DFT results

Ga2Al5P7 (R3m), Se substituting for P (site 5 of 7), 1 in 21 by DFT (r2SCAN) → unit-cell parameter a 3.875 Å, unit cell dimension c 66.38 Å, doped-site bond distance d_avg, averaged over the 4 nearest neighbours 2.522 Å, relative change in mean atomic volume 0.296 %
defect chalcopyrite ZnGa2Se4 (I-4), Ag substituting for Zn, 1 in 5 by DFT (r2SCAN) → unit-cell parameter a 5.610 Å, unit cell dimension c 10.86 Å, doped-site bond distance d_avg, averaged over the 4 nearest neighbours 2.596 Å, relative change in mean atomic volume 0.855 %